DFT (r2SCAN) predicts that orthorhombic Ge1 N1 Ti3 (Cmcm) has an a-axis resistivity at 300 K of 16 μΩ-cm, a b-axis resistivity at 300 K of 69 μΩ-cm and a c-axis resistivity at 300 K of 46 μΩ-cm.

DFT (r2SCAN) predicts that δ-Ni₅Ga₃ has an a-axis resistivity at 300 K of 12 μΩ-cm, a b-axis resistivity at 300 K of 17 μΩ-cm and a c-axis resistivity at 300 K of 14 μΩ-cm.

DFT (r2SCAN) predicts that rhombohedral Ag4 La1 Mg2 Y1 (R3̄m) has an a-axis resistivity at 300 K of 34 μΩ-cm and a c-axis resistivity at 300 K of 50 μΩ-cm.

DFT (r2SCAN) predicts that orthorhombic platinum silicide (Cmcm) has an a-axis resistivity at 300 K of 24 μΩ-cm, a b-axis resistivity at 300 K of 38 μΩ-cm and a c-axis resistivity at 300 K of 22 μΩ-cm. As measured, PtSi (Pnma) has a resistivity of 28 μΩ cm and a resistivity of 35 μΩ cm.

DFT (r2SCAN) predicts that orthorhombic Ag3 Sn1 (Imm2) has an a-axis resistivity at 300 K of 9.2 μΩ-cm, a b-axis resistivity at 300 K of 9.9 μΩ-cm and a c-axis resistivity at 300 K of 9.0 μΩ-cm. As measured, Ag3 Sn1 (Cu3Ti type (oP8), Pmmn) has a resistivity of 12.5 μΩ cm.

PBEsol + spin-orbit coupling gives MgAu2Ga (P63/mmc) an a-axis resistivity at 300 K of 7.2 μΩ-cm and a c-axis resistivity at 300 K of 20 μΩ-cm.

DFT (r2SCAN) gives Nb₂CS MAX phase an a-axis resistivity at 300 K of 35 μΩ-cm and a c-axis resistivity at 300 K of 120 μΩ-cm.

PBEsol + spin-orbit coupling gives tetragonal Pt6 Ti1 Y1 (P4/mmm) an a-axis resistivity at 300 K of 20 μΩ-cm and a c-axis resistivity at 300 K of 25 μΩ-cm.

DFT (PBEsol) predicts that hexagonal Nb4 S8 V1 (P6₃/mmc) has an a-axis resistivity at 300 K of 64 μΩ-cm and a c-axis resistivity at 300 K of 150 μΩ-cm.

DFT (r2SCAN) predicts that tetragonal Mo1 N1 Zr1 (P4/nmm) has an a-axis resistivity at 300 K of 18 μΩ-cm and a c-axis resistivity at 300 K of 21 μΩ-cm.

DFT (r2SCAN) predicts that tetragonal ordered Zr₀.₅Ti₀.₅N (P4/mmm) has an a-axis resistivity at 300 K of 27 μΩ-cm and a c-axis resistivity at 300 K of 22 μΩ-cm.

DFT (r2SCAN) predicts that hexagonal ordered YTe₀.₂₅S₀.₇₅ (P6₃/mmc) has an a-axis resistivity at 300 K of 48 μΩ-cm and a c-axis resistivity at 300 K of 150 μΩ-cm.

DFT (r2SCAN) gives Ba2NiSi3 (P-62m) an a-axis resistivity at 300 K of 240 μΩ-cm and a c-axis resistivity at 300 K of 21 μΩ-cm.

DFT (r2SCAN) predicts that tetragonal Al3 Ru2 (I4/mmm) has an a-axis resistivity at 300 K of 6.4 μΩ-cm and a c-axis resistivity at 300 K of 21 μΩ-cm.

DFT (r2SCAN) gives YCuSb2 (P4/nmm) an a-axis resistivity at 300 K of 15 μΩ-cm and a c-axis resistivity at 300 K of 110 μΩ-cm.

DFT (r2SCAN) predicts that tetragonal Ge2 Mg1 Sc2 (P4/mbm) has an a-axis resistivity at 300 K of 37 μΩ-cm and a c-axis resistivity at 300 K of 22 μΩ-cm.

DFT (r2SCAN) gives hexagonal Al3 Lu1 Ni2 (P6/mmm) an a-axis resistivity at 300 K of 18 μΩ-cm and a c-axis resistivity at 300 K of 9.8 μΩ-cm.

PBEsol + spin-orbit coupling predicts that Hf5ZnSb3 (P63/mcm) has an a-axis resistivity at 300 K of 84 μΩ-cm and a c-axis resistivity at 300 K of 47 μΩ-cm.

DFT (r2SCAN) gives hexagonal Cu4 Ge2 Hf3 (P6̄2m) an a-axis resistivity at 300 K of 61 μΩ-cm and a c-axis resistivity at 300 K of 60 μΩ-cm.

DFT (r2SCAN) predicts that orthorhombic La1 Mg7 Zn5 (Imm2) has an a-axis resistivity at 300 K of 8.7 μΩ-cm, a b-axis resistivity at 300 K of 20 μΩ-cm and a c-axis resistivity at 300 K of 21 μΩ-cm.

PBEsol + spin-orbit coupling predicts that orthorhombic Ca2 Ni1 Pt2 (Immm) has an a-axis resistivity at 300 K of 14 μΩ-cm, a b-axis resistivity at 300 K of 12 μΩ-cm and a c-axis resistivity at 300 K of 23 μΩ-cm.

PBEsol + spin-orbit coupling gives hexagonal As1 Pt1 Sr1 (P6₃/mmc) an a-axis resistivity at 300 K of 32 μΩ-cm and a c-axis resistivity at 300 K of 680 μΩ-cm.

PBEsol + spin-orbit coupling predicts that PdTeI (P42/mmc) has an a-axis resistivity at 300 K of 280 μΩ-cm and a c-axis resistivity at 300 K of 17 μΩ-cm.

PBEsol + spin-orbit coupling gives hexagonal Ba5 Ga5 Sn1 (P6̄m2) an a-axis resistivity at 300 K of 81 μΩ-cm and a c-axis resistivity at 300 K of 140 μΩ-cm.

PBEsol + spin-orbit coupling gives hexagonal Co1 Ga1 Th1 (P6̄2m) an a-axis resistivity at 300 K of 70 μΩ-cm and a c-axis resistivity at 300 K of 34 μΩ-cm.

DFT (r2SCAN) gives trigonal Cu2 Li1 P2 Tb1 (P3̄m1) an a-axis resistivity at 300 K of 37 μΩ-cm and a c-axis resistivity at 300 K of 37 μΩ-cm.

DFT (r2SCAN) predicts that orthorhombic O1 Si1 Ti3 (Cmcm) has an a-axis resistivity at 300 K of 28 μΩ-cm, a b-axis resistivity at 300 K of 57 μΩ-cm and a c-axis resistivity at 300 K of 22 μΩ-cm.

DFT (r2SCAN) predicts that hexagonal Cu1 Mg3 Pd1 Y3 Zn1 (P6̄) has an a-axis resistivity at 300 K of 53 μΩ-cm and a c-axis resistivity at 300 K of 26 μΩ-cm.

DFT (r2SCAN) gives tetragonal Ba1 P2 Pd2 (P4/mmm) an a-axis resistivity at 300 K of 14 μΩ-cm and a c-axis resistivity at 300 K of 36 μΩ-cm.

DFT (r2SCAN) predicts that orthorhombic In1 Li2 (Cmcm) has an a-axis resistivity at 300 K of 16 μΩ-cm, a b-axis resistivity at 300 K of 22 μΩ-cm and a c-axis resistivity at 300 K of 11 μΩ-cm.

DFT (r2SCAN) predicts that orthorhombic B1 N2 Ti4 (Cmcm) has an a-axis resistivity at 300 K of 29 μΩ-cm, a b-axis resistivity at 300 K of 44 μΩ-cm and a c-axis resistivity at 300 K of 52 μΩ-cm.

DFT (r2SCAN) predicts that tetragonal Cu1 Ho1 Sb2 (P4/nmm) has an a-axis resistivity at 300 K of 14 μΩ-cm and a c-axis resistivity at 300 K of 95 μΩ-cm.